DFT results

Compound	Space group	Case	Functional	Remark	Result
PtPd4CoSi3	Pm	+4.5% shear strain between [001] and [010]	WC	-	mean density of states in a window of roughly ±0.2 eV centred on EF 0.461 states/eV per atom; spin polarization ratio near the Fermi energy -41.66 %; largest single-site spin moment (m_max) 0.880 Bohr magnetons
AuSn2Sb2	Aea2	+2% biaxial strain in the (001) plane	DFT-PBE	doubtful	mean density of states in a window of roughly ±0.2 eV centred on EF 0.464 states/eV per atom